First-principles data

ZrC in Fm-3m, dissolved Pd, rich limits set by the pure elements or spontaneous vacancies, ignoring other compounds by RPBE on r²SCAN geometries (remark: the same calculation in r2SCAN missed its lab check) => equilibrium Ea for C-vacancy-assisted diffusion from the ground-state site, Zr-rich 2.76 eV, equilibrium Ea for C-vacancy-assisted diffusion from the ground-state site, C-rich 3.64 eV